dehydrated a-SiO2 (1.4 free OH nm⁻², strained and exposed Si), reaction SiH3Me → SiH2Me* + H* (opening one of the surface's Si-O bonds; SiH3Me = methylsilane), 1.45 nm² cell by optB88-vdW//r²SCAN+rVV10 (remark: not checked against measurements; one patch of a glass that a learned potential made; the slab has a lower form) => reaction energy from the separated reactants to the adsorbed products -1.79 eV
substitutional N at the O site in amorphous Ga2O3, charge +1, as N bonded to an O, with O bonded to Ga at 1.91 Å, Ga at 2.01 Å, and N bonded to Ga at 1.85 Å, Ga at 1.88 Å by r2SCAN (remark: a learned potential made the glass) => length of the O–N bond 1.539 Å, highest harmonic wavenumber of the defect with the host atoms frozen 824 1/cm, q_Bader of that O -0.94 e, q_Bader of that N -0.94 e
reduced-density amorphous InGaZnO4 (ρ = 5.53 g cm⁻³), O atom (of a hydroxyl; neighbours Ga at 2.09 Å (which has 5 O), In at 2.32 Å (5 O), In at 2.49 Å (6 O); H at 0.982 Å; 0.98 Å from the defect) at interstitial H (charge -1; as a hydroxyl; nearest metals Ga at 2.6 Å, Ga at 2.7 Å, Zn at 2.8 Å, In at 2.9 Å and In at 3.0 Å) by LAK on r²SCAN geometries (remark: such values missed their lab check; a learned potential made the glass; metals trap two of the electrons, and in HSE06 such forms are almost never as stable as charge +1; includes a lasting rearrangement of the glass) => ¹⁷O quadrupolar coupling constant C_Q -5.42 MHz, asymmetry parameter of the nuclear quadrupole interaction 0.15
gallium mononitride (GaN), Cu interstitial (Cu_i), charge +1, no free-carrier scattering, 1e20 defects/cm³, averaged over directions by HSE06 (partly with r²SCAN force constants) + T-matrix and Boltzmann transport (remark: the same calculation in r2SCAN missed its lab check on dopants that give free carriers; the defect's scattering is probably a little low) => lattice thermal conductivity κL at 300 K with the defect modeled as a massless force-constant perturbation 135 W/m·K
the gas-phase ion-pair formation e⁻ + InClI2 → InClI⁺ + I⁻ + e⁻ by B2GP-PLYP-D3(BJ)//ωB97X-D3(BJ) (remark: not checked against measurements) => thermochemical threshold at 0 K 7.38 eV
non-crystalline HfO2 with 6.7 surface OH groups per square nanometer, tetrakis(tert-butoxo)hafnium adsorbed on a full inhibitor layer of butanethiol (bound by BuSH + OH* → C4H9S* + H2O; 3.3 per nm²), 1.19 nm² cell by ωB97M-V//r²SCAN+rVV10 (remark: not checked against measurements; crowded by its periodic images; one patch of a glass that a learned potential made) => molecular adsorption energy, E(surface + molecule) − E(surface) − E(molecule) -1.26 eV
trisilicon tetranitride (Si3N4) in P6_3/m, β-Si3N4-type structure, in uniaxial strain normal to (11-20), lateral lattice held by HSE06 on r²SCAN geometries (remark: on a coarse k-mesh that may miss the band edges) => energy gap Eg at the strain of maximum r2SCAN stress 2.62 eV
amorphous oxide with a metal composition of In:Ga:Zn = 2:1:2, O atom (bonded to 2 In, 1 Ga and 1 Zn; 3.96 Å from the defect) at interstitial H (charge +1; as a hydroxyl; nearest metals Zn at 2.4 Å, Zn at 2.5 Å, In at 2.8 Å, Ga at 3.0 Å and In at 3.1 Å) by HSE06 on r²SCAN geometries (remark: such values missed their lab check; a learned potential made the glass) => ¹⁷O quadrupolar coupling constant C_Q 1.42 MHz
unpassivated silicon (100) in the p(2×2) tilted-dimer structure, surface Si atom (bonded to 3 Si, and to O of the adsorbate; 0.4 Å below the adsorbate-free surface's top heavy atom) beside intact adsorbed CF3COOH, coverage 0.85 per nm² by r²SCAN ΔSCF on r²SCAN+rVV10 geometries (remark: at best metastable, as a reacted form is lower) => Si 2p3/2 binding energy (referenced to the vacuum level of the adsorbate-free surface, calibrated to one measured line) 104.78 eV, Si 2p3/2 CLS relative to the substrate component 0.53 eV, Si 2p3/2 XPS shift due to initial-state effects, measured from the substrate's own peak 0.31 eV, ΔBE_final(Si 2p3/2) vs. substrate peak 0.22 eV
amorphous oxide with a metal composition of In:Ga:Zn = 1:1:2, H atom (of a hydroxyl; nearest O at 0.970 and 2.46 Å; its O has Zn at 1.98 Å (which has 4 O), In at 2.19 Å (5 O), In at 2.53 Å (6 O)) at interstitial H (charge +1; as a hydroxyl; nearest metals Zn at 2.3 Å, In at 2.6 Å, In at 2.8 Å, Ga at 2.8 Å and Zn at 3.3 Å) by LAK on r²SCAN geometries (remark: such values missed their lab check, which had only other elements; a learned potential made the glass) => ²H C_Q 0.291 MHz, asymmetry parameter of the nuclear quadrupole interaction 0.03
tungstenite (tungsten(IV) sulfide) in P6_3/mmc, Fe interstitial (Fe_i) by DD-RSH-CAM (remark: a lower state may be missing; less sure for a partly filled d or f shell; this method missed its lab check) => double donor level (2+/+) above Ev 1.15 eV, double donor level (2+/+) below Ec 0.47 eV, donor level (+/0) above Ev 1.51 eV, donor level (+/0) below Ec 0.11 eV
hexagonal boron nitride, substitutional Br impurity at the N site (Br_N), with the pure elements as reservoirs by r²SCAN+rVV10 with HSE06 band edges (remark: not converged with the cell's size; not checked against measurements) => midgap formation energy 8.65 eV, equilibrium charge state for a mid-gap Fermi level 0.00 e
gaseous SiCl4(NHMe2), name: tetrachloro(dimethylamine)silicon by ωB97M-V//ωB97X-D3(BJ) => Cl 3p AO contribution to the ionized MO (vertical ionization) 99 %, root-mean-square orbital radius r_rms of the electron removed by vertical ionization 1.9 Å
ceria (cerium(IV) oxide) in Fm-3m, substitutional As impurity at the Ce site (As_Ce), with the pure elements as reservoirs by rev-vdW-DF2 with HSE06 band edges (remark: not checked against measurements) => midgap formation energy 8.09 eV, equilibrium charge state for a mid-gap Fermi level 1 e
gas-phase reaction MnCp2 + HF → MnCpF + CpH by ωB97M-V//PBE0-D3(BJ) (remark: not checked against measurements; a ground state's spin is unsure) => reaction enthalpy at 298 K -12.9 kJ/mol, ΔrG (298 K, 1 bar) -14 kJ/mol, ΔrG (500 K, 1 bar) -17 kJ/mol, ΔrG (700 K, 1 bar) -19 kJ/mol
reaction of the silicon oxynitride model cluster Si(NHSiH3)2(OH)-OSiH3 with H3PO4 in water to break the Si–O bond, 3 further explicit waters, etchant at 1 mol/L, associative path by LC-ωPBE-D3(BJ)/SMD//B3LYP-D4 (remark: this method missed its lab check) => ΔG of the reactant complex vs. separated reactants (25 °C) 18.0 kJ/mol, free energy of the Si–O bond-forming transition state TS1 relative to the isolated reactants at 25 °C 46.4 kJ/mol, Gibbs energy change from the separated reactants to the first intermediate (adduct) at 25 °C 6.0 kJ/mol, Gibbs free energy of the second transition state (H transfer) relative to the separated reactants at 25 °C 16.5 kJ/mol, Gibbs free energy change from the separated reactants to the second intermediate, an adduct, at 25 °C -4.4 kJ/mol, ΔG(TS3, Si–O formation) vs. separated reactants at 25 °C 39.0 kJ/mol
Cu at the Σ = 5 (210)[001] symmetric tilt grain boundary in bcc Mo, 1.13 solute atoms per nm² by RPBE (remark: the same calculation in r2SCAN missed its lab check) => energy change on moving the solute from its most stable bulk Mo site to the most stable segregation site (negative if bound) -0.90 eV
MoH + H⁺ + 2e⁻ channel in the electron ionization of gas-phase MoH2 by ωB97M-V//ωB97X-D3(BJ) (remark: not checked against measurements) => thermochemical threshold at 0 K 15.89 eV
gallium zinc oxide (amorphous, 1 Ga per 2 Zn), 84 O atoms, defect-free, quenched sample 1 by HSE06 on r²SCAN geometries (remark: such values missed their lab check; a learned potential made the glass) => average magnitude of the ¹⁷O quadrupole coupling constant C_Q over all O atoms 3.74 MHz, average magnitude of C_Q(¹⁷O) for the 40 O atoms bonded to 3 metals 4.77 MHz, average magnitude of C_Q(¹⁷O) for the 44 O atoms bonded to 4 metals 2.80 MHz
In4AsP3 in P-43m, B on P's site, an ordered alloy by HSE06 => double acceptor level (-/2-) above Ev 0.52 eV, double acceptor level (-/2-) below Ec 0.62 eV
Ni5Al3 in Cmmm, Al_Ni antisite paired with an Ni interstitial, lowest such form found, with the a axis shorter than b by PBEsol + dilute-defect thermodynamics with r²SCAN vibrations (remark: not checked against measurements) => log₁₀ of the thermal-equilibrium defect concentration per lattice site at 400 °C at exact stoichiometry -26.6, log10 ceq (per lattice site) at 400 °C, Al-rich by 0.2 at.% -25.8, log10 ceq (per lattice site) at 400 °C, Ni-rich by 0.2 at.% -27.4
Al2SiO5 (amorphous), one Ar atom, at one cell's lowest site, centred 2.45 Å from the nearest atom of the undisturbed glass, closest contact Ar to O 2.71 Å by r²SCAN+rVV10 (remark: not checked against measurements; a learned potential made the glass) => solution energy E_sol (gas-phase reference, negative = bound) 0.74 eV, ZPE correction to the solution energy 0.03 eV
gaseous GeH2(NH3)⁺, doublet, cation of: amminedihydridogermanium by ωB97X-D3(BJ) => distance between the central Ge atom and a coordinating H atom 1.531 Å, germanium–nitrogen distance 2.028 Å, H-Ge-H bond angle 118 degrees, ∠H–Ge–N 100 degrees
Si–Ge bond oxidation in SiHF2-GeH3 (SiGe cluster model) by aqueous H2O2, 3 further explicit waters, etchant at 1 mol/L, multistep oxidation by ωB97M-V/SMD//B3LYP-D4 (remark: this method missed its lab check; ωB97M-V's barriers for Ge and SiGe are far above those from measured etch rates) => overall free-energy barrier ΔG‡ (25 °C, largest climb from the reactants or any earlier minimum) 62.1 kJ/mol, common logarithm of the transition-state theory (TST) rate per bond per second in 1 molar etchant at 25 °C 1.9, log_10 of the second-order transition-state theory rate constant per bond in M⁻¹ s⁻¹ (25 °C, dilute limit) 1.9